Computed values

* Zn₃Ir₂Ti₃ [P6̄2m], (101̄0) slab, film thickness 18.1 Å: GGA-PBEsol work function 4.22 eV
* cesium hexaiodotellurate (Cs₂TeI₆) [Fm3̄m], Hᵢ⁰, 36-atom host supercell: r²SCAN largest shift of a host atom 0.354 Å
* Pt₂Ti₂S₆TeSe [P1]: rev-vdW-DF2 (remark: doubtful: it includes the strain energy of another functional's geometry) energy of mixing from TiPtS3Se and TiPtS3Te in the Cm structure -0.094 meV/atom
* Au₂AgNa₃C₆ [C2/m]: HSEsol bulk modulus 47 GPa
* Al₅NAs₄ [Cm]: HSE calculated smallest direct gap 1.333 eV
* FeCuSr₂O₃S [P4/nmm], Y_Sr (9-fold site), 25% Y doping: DFT-LDA density of states within about 0.4 eV of the Fermi level 0.387 states/eV per atom, spin polarisation near the Fermi level -68.58 %, net spin moment of the cell 7.229 μB, largest spin moment on one atom 3.168 μB
* 4H-tin(IV) sulfide, As_Sn, 1-in-8 replacement: rVV10 (remark: doubtful) net spin moment of the cell 0.098 μB, largest spin moment on one atom 0.012 μB
* TiCoAs [Pnma], Nb substituting for Ti, 1 in 8: SevenNet-0 (machine-learned potential) substitution energy 0.82 eV
* tetragonal SrTiO3 [I4/mcm], Rh substituting for Sr, 1 in 8: r²SCAN+D3(BJ)-ATM substitution energy 8.93 eV
* GaPt₂Mg [I4/mmm], Li_Mg, 1-in-8 replacement: HSE density of states within about 0.4 eV of the Fermi level 0.181 states/eV per atom
* Rh₃Cr [Pm3̄m], Fe_Rh, 1-in-24 replacement: PET-OMat-S (machine-learned potential) substitution energy 0.25 eV
* Y3Cu9ZnGa5 [R32], middle pair: r²SCAN lattice constant a 9.061 Å, lattice constant c 23.68 Å, shortest distance between the two Zn atoms 3.945 Å
* Pt2AuZn7 [P3m1], Al substituting for Pt (8-fold site), 1 in 6: r²SCAN (remark: doubtful) density of states within about 0.4 eV of the Fermi level 0.276 states/eV per atom
* LaRhGeO [P4/nmm], (100) surface, 6.2 Å film: GGA-PBEsol density of states within about 0.2 eV of the Fermi level 0.402 states/eV per atom
* Rh₃Ti [Pm3̄m], (111) slab, film thickness 13.2 Å: optB88-vdW calculated band gap 0.00 eV [measured: bulk Rh3Ti (Pm-3m): band gap = 0 eV (a metal, no gap)]
* Cu₂RuTa [I4/mmm], (100) slab, film thickness 7.3 Å: N12 work function 4.24 eV
* Cu6SnO8 [Fm-3m], neutral O interstitial, 30-atom cell: HSE density of states within about 0.4 eV of the Fermi level 0.354 states/eV per atom
* Y₂CF₂, (112̄0)-oriented film, around 7 Å in thickness, indices relative to the ordered structure's axes, outermost Y exchanged for Bi: N12 calculated smallest direct gap 0.843 eV
* NaH₂S₂O₄ [C2], Te_S (3-fold site), 1-in-8 replacement: r²SCAN lattice constant a 14.77 Å, lattice constant c 5.541 Å, mean distance from the doped site to its 3 nearest neighbours 1.809 Å, change in volume per atom 4.897 %
* rock-salt ThN [Fm-3m], (001) surface, 10.2 Å film: GGA-PBEsol work function 2.19 eV [measured: ThN (Fm-3m): work function = 3.1 eV]
* Pb₃SnNb₂ [Fdd2]: PET-MAD-S 1.6 (machine-learned potential) bulk modulus 85 GPa
* thortveitite-type YDS, Cr_Si, 10% Cr doping: HSE12 calculated widest gap near the Fermi level 4.902 eV, calculated gap between filled and empty levels 4.902 eV, net spin moment of the cell 2 μB, largest spin moment on one atom 1.631 μB
* Al₄LuLa₃O₁₂ [Im3̄m]: HSE (remark: doubtful: the cell and its end members may not have kept one structure) energy of mixing from LaAlO3 and LuAlO3 in the Pm-3m structure 5.564 meV/atom
* CeC₃O₆H₃ [R3m], Cᵢ⁰, 26-atom host supercell: GGA-PBEsol density of states within about 0.4 eV of the Fermi level 0.681 states/eV per atom, largest spin moment on one atom 0.492 μB
* Cu₅Pt₄Co [P1̄], (001) slab, film thickness 11.3 Å: vdW-DF-C09 calculated band gap 0.00 eV
* nickel monoaluminide (NiAl) [P3̄m1], Al_Ni⁰ (next to 3 Al and 9 Ni), 54-atom host supercell: r²SCAN (remark: doubtful) net spin moment of the cell 9.738 μB
* Mg₃Hg₂STe₃Se [Pm]: GGA-PBEsol energy of mixing from Hg2Mg3SSe4 and Hg2Mg3STe4 in the R3m structure -4.889 meV/atom
* tungstic oxide (WO₃) [P4̄2₁m], Fe_W, 1-in-8 replacement: r²SCAN net spin moment of the cell 4 μB, largest spin moment on one atom 1.851 μB
* AlCr [Imma], Al_Cr⁰, supercell size: 36 atoms, chemical potential limit: Al-rich: DFT-LDA (remark: doubtful: it includes the strain energy of another functional's geometry) defect formation energy 0.59 eV
* Hf₃Ge₂ [P4/mbm], Mn_Hf (6-fold site), 1-in-18 replacement: r²SCAN lattice constant a 7.107 Å, lattice constant c 3.687 Å, mean distance from the doped site to its 6 nearest neighbours 2.751 Å, change in volume per atom -0.691 %
* SnZrSe₄ [C2/m]: HSE06+D3(BJ) density of states within about 0.2 eV of the Fermi level 0.055 states/eV per atom
* MoTi₄ [I4/m], (101) slab, film thickness 8.7 Å: HSE work function 3.67 eV